First-principles data

TlAlTe2 [I4/mcm], temperature: 300 by Boltzmann equation in r2SCAN+rVV10 → mean width of the phonons, as a share of their frequency, at 300 K by the Boltzmann equation in r2SCAN 9.62 %
MoBO3 [R-3c], temperature: 300, grain: 1000 by Boltzmann equation in r2SCAN → mean width of the phonons, as a share of their frequency, at 300 K by the Boltzmann equation in r2SCAN 0.64 %, share of the lattice thermal conductivity that is tunnelling between modes at 300 K by the Boltzmann equation in r2SCAN 1.29 %
Cs1 O8 Ta3 [R3̄m, No. 166], temperature: 300 by Boltzmann equation in r2SCAN → mean width of the phonons, as a share of their frequency, at 300 K by the Boltzmann equation in r2SCAN 21.71 %
As1 S3 Tl3 [R3m, No. 160], temperature: 300 by Boltzmann equation in r2SCAN+rVV10 → mean width of the phonons, as a share of their frequency, at 300 K by the Boltzmann equation in r2SCAN 9.16 %
O12 V1 W6 [R3, No. 146], temperature: 300, grain: 50 by Boltzmann equation in r2SCAN → mean width of the phonons, as a share of their frequency, at 300 K by the Boltzmann equation in r2SCAN 0.97 %, share of the lattice thermal conductivity that is tunnelling between modes at 300 K by the Boltzmann equation in r2SCAN 1.02 %
trizinc diphosphide (Zn₃P₂) [Ia3̄, No. 206], temperature: 300 by Boltzmann equation in r2SCAN → mean width of the phonons, as a share of their frequency, at 300 K by the Boltzmann equation in r2SCAN 8.10 %
ordered Zr₀.₅Ti₀.₅Ru₂Sn [P4/mmm, No. 123], temperature: 300 by Boltzmann equation in r2SCAN → mean width of the phonons, as a share of their frequency, at 300 K by the Boltzmann equation in r2SCAN 0.30 %, share of the lattice thermal conductivity that is tunnelling between modes at 300 K by the Boltzmann equation in r2SCAN 1.00 %
BaSiO3 [P212121], temperature: 300 by Boltzmann equation in r2SCAN → mean width of the phonons, as a share of their frequency, at 300 K by the Boltzmann equation in r2SCAN 8.26 %